{"compound": "HfTi3Se8", "space_group": "C2/m", "system": "+1.5% equibiaxial strain in (001)", "method": "PET-MAD-S 1.6 (machine-learned potential)", "E(ε) − E(0) [meV/atom]": 2.377, "average in-plane stress (tensile positive) [GPa]": 1.133}
{"compound": "TiVGe2", "space_group": "Pmm2", "system": "(100) in-plane biaxial strain of +3%, no out-of-plane cell relaxation", "method": "PET-OMAD-S (machine-learned potential)", "E(ε) − E(0) [meV/atom]": 25.97, "average in-plane stress (tensile positive) [GPa]": 8.984}
{"compound": "β-mercury(II) sulfide", "space_group": "F-43m", "system": "+0.75% equibiaxial strain in (001)", "method": "r2SCAN meta-GGA", "E(ε) − E(0) [meV/atom]": 0.292, "average in-plane stress (tensile positive) [GPa]": 0.268}
{"compound": "Co5Ge3", "space_group": "Cmmm", "system": "-1.2% biaxial strain in the (010) plane", "method": "PET-OMat-S (machine-learned potential)", "E(ε) − E(0) [meV/atom]": 3.625, "average in-plane stress (tensile positive) [GPa]": -4.231}